Calculated properties

formula; system; functional; Ge–Ge_LG distance (LG: leaving group) [angstrom]; absolute value of the imaginary frequency [1/cm]; Ge···O distance for the bond being formed [angstrom]; angle between the incoming and leaving groups at the reaction center [degrees]
first transition state in the aqueous cleavage of the Ge-Ge bond of Ge(OH)3-GeH3 (a cluster model of germanium) by OH⁻ with N(CH3)4⁺; "3 further explicit waters, etchant at 1 mol/L, its parts already together, associative path; at this point: Ge-O forms"; B3LYP-D4/C-PCM; 2.431; 94; 2.573; 81